Simulation summary

Task: estimate the GGA-PBEsol result for the (001) surface of GdBi (Fm-3m) (film 15.7 angstroms in thickness).
Answer: largest spin moment on one atom 6.787 μB

Q: What does BEEF-vdW give for Zn3Al5 (R-3m)?
A: The formation energy is 0.03 eV per atom.

Task: estimate the PET-OMat-S (machine-learned potential) result for V(Ti)^{0} (6-fold site) in Ti3Nb2Al2C3 (R-3m) (40-atom supercell, referenced to the pure elements).
Answer: formation energy 6.54 eV

Q: What does HSE give for the (11-20) surface of ZrAgAl (P6_3/mmc) (film 6.8 angstroms in thickness)?
A: The work function is 4.44 eV.

Task: estimate the r²SCAN result for the (110) surface of Ir4Zn5 (I4/mmm) (film 11.2 angstroms in thickness).
Answer: density of states within about 0.2 eV of the Fermi level 0.700 states/eV per atom

Q: What does r²SCAN give for Sn(Au)^{0} (site 2 of 3) in Y6Au5Sn (Cmmm) (cell size N_atoms = 36)?
A: The density of states within about 0.4 eV of the Fermi level is 0.632 states/eV per atom.

Q: What does r2SCAN+D4 give for a freestanding sheet of Bi2Se2Te?
A: The calculated widest gap near the Fermi level is 1.224 eV and the calculated gap between filled and empty levels is 1.224 eV.

Task: estimate the optPBE-vdW result for ZnSnO3 (R3m).
Answer: volume 13.4 Å³ per atom

Task: estimate the HSE result for Nb(Co) in VCo3 (Pm-3m) (8.33% Nb doping).
Answer: density of states within about 0.4 eV of the Fermi level 0.497 states/eV per atom

Q: What does MACE-MPA-0 (machine-learned potential) give for Mo(V) (next to 12 V and 2 Zn) in V8Zn (I4/mmm) (1 in every 24 substituted)?
A: The substitution energy is -0.14 eV.

Q: What does HSE give for the (100) surface of Mg2CdZnSe4 (I-42m) (film 5.9 angstroms in thickness)?
A: The ionization potential is 6.59 eV.

Task: estimate the GGA-PBEsol result for the (100) surface of Mn2FeCo (I4/mmm) (film 3.4 angstroms in thickness).
Answer: work function 4.25 eV